Formula, Symmetry, Case, Method, Result
TaTiHf2Pb2BaKS12, P-1, -, "Meep, on r2SCAN with the gap of HSE06", wire-grid extinction ratio at 248 nm 55.1 dB; wire-grid transmittance at 248 nm 41 %
RhRuLaB2, F222, -, r2SCAN, density 8.00 g/cm³; cohesive energy 6.33 eV/atom; states at Fermi level 0.246 per eV per atom
InGa2N3, Imm2, -, r2SCANh, computed least direct gap 1.75 eV; density 6.54 g/cm³; energy above competing phases 39 meV/atom
SnAuBeCuTe4, I-4, -, HSE06+D3, computed least direct gap 0.81 eV; density 6.97 g/cm³; energy above competing phases 42 meV/atom
Pt3PdS4, P42/m, temperature: 300, r2SCAN, lattice thermal conductivity along c at 300 K by the Boltzmann equation in r2SCAN 23.75 W/(m K)
Tc4Mo3Ge, Im-3m, -, PBEsol, net moment 0.00 μB/atom
Ge4Se, Immm, -, HSE06, energy of formation -0.07 eV/atom
InAuZn2Te4, Pc, "temperature: 300, bands: hse06, carriers: electrons, doping: 19", perturbation theory (r2SCAN), "electronic permittivity, as AMSET was given it 9.7"
Ta2Hf2C2AsP, P3m1, -, r2SCAN, net moment 0.00 μB/atom
AlSi8S, P-3m1, temperature: 300, r2SCAN+rVV10, lattice thermal conductivity in its best direction at 300 K by the Boltzmann equation in r2SCAN 55.46 W/(m K); mean lattice thermal conductivity with one isotope of each element at 300 K by the Boltzmann equation in r2SCAN 40.36 W/(m K); share of the heat-carrying phonons' scattering that is by four-phonon collisions at 300 K by the Boltzmann equation in r2SCAN 6.2 %; free path beyond which half of the heat is carried at 300 K by the Boltzmann equation in r2SCAN 94.5 nm; lattice thermal conductivity along a at 300 K by the Boltzmann equation in r2SCAN 55.46 W/(m K); lattice thermal conductivity along b at 300 K by the Boltzmann equation in r2SCAN 55.46 W/(m K)
Nb3TiAg8Sr3O13, P4/n, -, r2SCAN+rVV10, contrast of the reflectance between polarisations at 633 nm 12 points
SO2, Aea2, -, the Bethe-Salpeter equation (on r2SCAN's bands), binding energy of the lowest singlet exciton by the Bethe-Salpeter equation 3.655 eV; height of the lowest singlet exciton above the lowest triplet 1117.9 meV; best-polarised oscillator strength of the first bright exciton 0.4 per nm³; total oscillator strength of the first bright exciton 0.12 per nm³; separation of the lowest singlet from the first that isn't dark 0.000 meV; height of the first bright exciton above the lowest singlet 0.000 meV